formula	symmetry	system	functional	E_ads(H) − E_ads(N) (r2SCAN) [eV]
ZrNb3In10	No. 38	slab: large	r2SCAN	0.78